Calculated properties

HSE06 on r2SCAN geometries run on amorphous Ga-Zn oxide (Ga:Zn = 1:1), Zn atom (neighbours O at 1.92, 2.09 and 2.27 Å; nearest metal Zn at 2.65 Å; 3.43 Å from the defect) with the most spin in its sphere at an O vacancy holding one H (charge 0; as H on metal; the missing O was bonded to 2 Ga and 1 Zn; nearest metals Ga at 1.9 Å, Ga at 2.0 Å, Zn at 3.4 Å, Ga at 3.7 Å and Ga at 3.7 Å) (remark: not checked against measurements; a learned potential made the glass; the isotropic part lacks core polarization; this form is never the stable one in HSE06) finished: zinc-67 isotropic hyperfine constant = 741 MHz, principal ⁶⁷Zn HFCC (smallest in magnitude) = 729 MHz, ⁶⁷Zn HFC tensor principal value of intermediate magnitude = 730 MHz, principal ⁶⁷Zn HFCC (largest in magnitude) = 764 MHz
PBEsol ΔSCF on r2SCAN+rVV10 geometries run on bare (110) face of InP, surface In atom (bonded to 3 P, and to O of the adsorbate; 0.4 Å below the adsorbate-free surface's top heavy atom) beside intact adsorbed RuO4, coverage 0.68 per nm² (remark: its lab check passed, but had no case like this; partly dissociated, with a bond stretched by over 18%; its calibration, in a metal, may not carry over; at best metastable, as a reacted form is lower) finished: EB(In 3d5/2) (adsorbate-free surface E_vac = 0, calibrated to one experimental line) = 448.96 eV
DD-PBE0 on HSE06 geometries run on sapphire (Al2O3), defect pair of a Zn-on-Al substitution and an Y-on-Al substitution, charge 0, spin 1/2, about C1 symmetry, nucleus: Al with 6 O at 1.82 to 1.98 Å, 1.98 Å from the atom with the most spin (remark: the isotropic part lacks core polarization) finished: isotropic ²⁷Al HFCC = -13.7 MHz, ²⁷Al dipolar hyperfine coupling b (A∥ = a_iso + 2b) = 0.71 MHz
TASK run on gallium vacancy in the vicinity of the interface between a pseudomorphic Al0.5Ga0.5N layer and GaN(0001), 1.0 Å into the GaN from interface 1, the Ga face, (0001), of GaN against Al0.5Ga0.5N, at a site bonded to 4 N (remark: one site in one model; the defect moves or rebonds away from this site; includes a wider rearrangement of the stack; the same calculation in HSE06 missed its lab check) finished: ε(+3/0) − E_VBM, GaN = 0.03 eV
r2SCAN-D4/SMD//B3LYP-D4 run on the aqueous cleavage of the Si-H bond of Si(GeH3)3-H (a cluster model of SiGe) by acid hydrolysis with H3O⁺, 3 further explicit waters, etchant at 1 mol/L, direct path with no adduct (remark: this method missed its lab check; probably too high, as the hydronium must stay beside the bond) finished: Δ‡G at 25 °C (greatest increase from the reactants or any preceding local minimum) = 130.5 kJ mol⁻¹, log10 of the pseudo-first-order Eyring rate constant per bond in s⁻¹ at 25 °C and 1 mol/L etchant = -10.1
RPBE on rescaled rev-vdW-DF2 geometries run on Al-terminated γ-TiAl(110) slab with O in a subsurface interstitial position, indices of the four-atom cell, the most weakly bound atom of an adsorbed layer of 10.2 O atoms/nm² (7 per cell), with the others left on the surface, most stable site 2.15 to 5 Å deep (remark: the same calculation in rev-vdW-DF2 missed its lab check on pure metals) finished: energy relative to the adsorbed state O* = 0.66 eV
G0W0@ωB97X-D3(BJ)//ωB97X-D3(BJ) run on gaseous MoOCl(OiPr), name: chloro(isopropoxo)oxomolybdenum (remark: not checked against measurements) finished: BE of occupied level 25 (levels counted from the highest, degeneracies grouped) = 24.6 eV, BE of occupied level 26 (levels counted from the highest, degeneracies grouped) = 25.0 eV, BE of occupied level 27 (levels counted from the highest, degeneracies grouped) = 27.7 eV, BE of occupied level 28 (levels counted from the highest, degeneracies grouped) = 28.3 eV, BE of occupied level 29 (levels counted from the highest, degeneracies grouped) = 30.9 eV
B3LYP-D4/C-PCM run on Si(OH)3–CH2F in aqueous solution, before any attack on the bond shown by the dash finished: length of the Si–C bond to the leaving group = 1.875 Å